* amorphous Ga-Zn oxide (Ga:Zn = 1:1), O atom (bonded to 2 Ga and 2 Zn; 3.65 Å from the defect) at interstitial H (charge -1; as a hydroxyl; nearest metals Zn at 2.4 Å, Ga at 2.5 Å, Ga at 2.6 Å, Zn at 2.7 Å and Ga at 3.0 Å): HSE06 on r2SCAN geometries (remark: such values missed their lab check; a learned potential made the glass; metals trap two of the electrons; includes a lasting rearrangement of the glass) quadrupole coupling C_Q of ¹⁷O 2.24 MHz
* amorphous ternary oxide containing indium and gallium in a mole ratio of 1 to 1, O atom (bonded to 1 In and 2 Ga; 2.82 Å from the defect) at an O vacancy with one H 2.1 Å away (charge -1; as H on metal; the missing O was bonded to 3 Ga; the metals nearest to the vacant site are Ga at 1.7 Å, In at 1.7 Å, Ga at 2.7 Å, Ga at 3.3 Å and Ga at 3.4 Å): DFT (r2SCAN) (remark: not checked against measurements; a learned potential made the glass; metals trap two of the electrons, and in HSE06 such forms are almost never as stable as charge +1; includes a lasting rearrangement of the glass; without the cell's charged background, about 0.2 eV higher per unit of positive charge; with the core hole its sign may differ) initial-state O 1s binding-energy shift (relative to its element's mean in the defect-free film) 0.10 eV, initial-state O 1s binding-energy shift (relative to the same atom without the defect) -0.01 eV
* ZnO (zinc monoxide), P substituting for O, total magnetic moment 0 μB for q = +3 and 1 μB for q = +2, metastable configuration at q = +3: hybrid DFT (HSE06) (remark: the same atoms are lower as another defect; a lower electronic state was found; it has rearranged away from the named sites; one charge is never the lowest (negative U); one vibration describes it poorly; such barriers missed their lab check, and real ones can be far lower) classical capture barrier from the configuration-coordinate curves (hole capture at charge +2) 0.34 eV
* the reaction Mo(PhEt)2* → Mo(cyclo[C(CHCH3)CHCHCHCHCH])(PhEt)* + H* on Mo(321) precovered with 0.6 PhEt per nm², 1.67 nm² cell, PhEt: ethylbenzene: RPBE//rev-vdW-DF2 (remark: an adsorbate's ring lies on the surface, and has nearly left its metal) activation barrier from the adsorbed reactant 0.96 eV
* polar orthorhombic (Pca21) Hf0.25Zr0.75O2 with Sr on 3.12% of the cation sites and compensating vacancies on 1.56% of the O sites, cell relaxed to zero stress, single Zr24Hf7SrO63 SQS, all units switched together via the tetragonal structure: r2SCAN+rVV10 volume per cation site (at the transition state) 34.07 Å³, computed band gap (at the transition state) 4.22 eV
* HCOOH on clean Pt(111), non-dissociative adsorption, θ = 0.94 nm⁻²: rev-vdW-DF2 shortest bond from adsorbate O to surface Pt 2.21 Å
* Ni(CO)4(a) → Ni(CO)3(a) + CO(a) on Si-terminated NiSi2(111) with 5.2 adsorbed CH3 per nm², supercell area of 1.15 nm²: optB88-vdW//rev-vdW-DF2 (remark: the same calculation in rev-vdW-DF2 missed its lab check on clean surfaces' barriers) activation barrier from the adsorbed reactant 0.68 eV
* zinc-blende InAs (F-43m), Mo on In's site, charge +1, 2 unpaired electrons, no free-carrier scattering: r2SCAN + T-matrix and Boltzmann transport (remark: this method missed its lab check on dopants that give free carriers; the defect's scattering is probably a little low; leaves out scattering by the defect's spin or reorientation; the host's gap nearly or wholly closes in this functional) lattice thermal conductivity at 300 K (1e17 defects/cm³) 24.2 W/(m K), lattice thermal conductivity at 300 K (1e18 defects/cm³) 24.1 W/(m K), lattice thermal conductivity at 300 K (1e19 defects/cm³) 23.3 W/(m K), lattice thermal conductivity at 300 K (1e20 defects/cm³) 18.5 W/(m K), lattice thermal conductivity at 300 K (1e21 defects/cm³) 9.97 W/(m K)
* gaseous YH(tBu)2⁺, doublet, rearranged, cation of: bis(tert-butyl)hydridoyttrium: ωB97X-D3(BJ) shortest Y-H distance 1.954 Å, shortest Y-C distance 2.225 Å
* bare GaAs(110), surface Ga atom (bonded to 2 As, and to 2 O of the adsorbate; 0.3 Å below the adsorbate-free surface's top heavy atom) beside intact adsorbed RuO4, coverage 0.74 per nm²: HSE06 ΔSCF on r2SCAN+rVV10 geometries (remark: its lab check passed, but had no case like this; partly dissociated, with a bond stretched by over 18%; a bond of the surface opens) core-level Ga 2p3/2 binding-energy shift (relative to the substrate's own line) 0.00 eV
* clean rutile GeO2(110) surface after O → 2 Cl exchange at 5.6 O sites per nm², reaction O(surface) + Cl2(g) → 2 Cl(surface) + 1/2 O2(g), 1.07 nm² supercell: r2SCAN+rVV10 (remark: not checked against measurements; a rebuilt layer, which a real surface needn't reach; sensitive to the slab's thickness) mean reaction energy (from zero up to this coverage) 0.00 eV
* aqueous conversion of [WOCl(OH)4]²⁻ (octahedral, doublet) to [WO2Cl(OH)2]²⁻ (trigonal bipyramidal, doublet), liquid water as the balancing species: LC-ωPBE-D3(BJ)/SMD//B3LYP-D4 with no outer waters (remark: not checked against measurements) standard Gibbs energy change at 25 °C 16.8 kJ/mol